Y2O3 (amorphous), one triplet O2 molecule, guest in the most stable position of one cell, its centre 1.74 Å from the nearest atom of the empty glass, nearest guest–host pair O–O at 2.43 Å / r2SCAN+rVV10 (remark: not checked against measurements; a learned potential made the glass; bonds of the glass change; the search can miss sites where the gas takes an electron or reacts; the gas is partly an ion, which semilocal DFT favours) / E(host + dissolved gas) − E(host) − E(free gas): 0.41 eV / ZPE term in the dissolution energy: 0.04 eV
polar orthorhombic (Pca21) HfO2 with Ca on 6.25% of the cation sites and compensating vacancies on 3.12% of the O sites, (001) film at 0% biaxial strain, one quasi-random Hf30Ca2O62 cell / r2SCAN+rVV10 / avg. polar displacement of anions vs. ideal fluorite lattice sites: 0.267 Å
Ge(111), with one H on each top Ge atom, etch step (*Ge)2GeI2 → the surface without it + GeI2(g) (GeI2 leaving; once the site has reacted with 1 HI), 1.25 nm² cell / rev-vdW-DF2//r2SCAN+rVV10 (remark: not checked against measurements; the product is barely a minimum) / ΔE_rxn (to adsorbed products): 0.91 eV
reaction WCl5(g) + 5/2 H2(g) → W(s) + 5 HCl(g) / CCSD(T) with measured sublimation enthalpies / reaction enthalpy ΔH at T = 298 K: -0.13 eV